Pt3Be2 in P-3m1, (10-12) surface | RPBE (remark: on (10−12), next to Be and Pt) | energy of O2's fragments side by side in RPBE: -3.74 eV
Eu3 Tl2 in P4/mbm | r2SCAN+rVV10 | formation energy: -0.45 eV per atom